First-principles data

V<sub>4</sub>GaGeC<sub>2</sub> (No. 187)
functional: AM05
ΔE<sub>f</sub>: -0.58 eV atom⁻¹

Sc<sub>2</sub>Se (No. 186)
functional: SCAN
remark: doubtful: it includes the strain energy of another functional's geometry
ΔE<sub>f</sub>: -1.12 eV atom⁻¹

TiNi<sub>3</sub>Au<sub>2</sub> (No. 65)
functional: r²SCAN+rVV10
ΔE<sub>f</sub>: -0.24 eV atom⁻¹

Pt<sub>4</sub>Au<sub>2</sub>InGa (No. 123)
functional: DFT-LDA
remark: doubtful: it includes the strain energy of another functional's geometry
ΔE<sub>f</sub>: -0.28 eV atom⁻¹

ZrV2Te4 (Cm)
functional: r²SCAN
ΔE<sub>f</sub>: -0.81 eV atom⁻¹

Hf<sub>5</sub>In (No. 65)
functional: MS-PBEl
ΔE<sub>f</sub>: -0.11 eV atom⁻¹

W2GaC (P63/mmc)
functional: RPA@r²SCAN
ΔE<sub>f</sub>: 0.05 eV atom⁻¹

SrAg<sub>3</sub>Al<sub>2</sub> (No. 191)
functional: r²SCAN
ΔE<sub>f</sub>: -0.23 eV atom⁻¹

Ir<sub>3</sub>Ag<sub>2</sub>Cu<sub>2</sub> (No. 107)
functional: vdW-DF3-opt2
remark: doubtful: it includes the strain energy of another functional's geometry
ΔE<sub>f</sub>: 0.20 eV atom⁻¹

Mg4Ta2Pd3Ir3 (P4/mmm)
functional: rev-vdW-DF2
ΔE<sub>f</sub>: -0.52 eV atom⁻¹

Re<sub>3</sub>PtS<sub>4</sub>Te<sub>4</sub> (No. 160)
functional: MACE-MPA-0 (machine-learned potential)
ΔE<sub>f</sub>: -0.32 eV atom⁻¹

SbGaF<sub>6</sub> (No. 148)
functional: SevenNet-l3i5 (machine-learned potential)
ΔE<sub>f</sub>: -2.49 eV atom⁻¹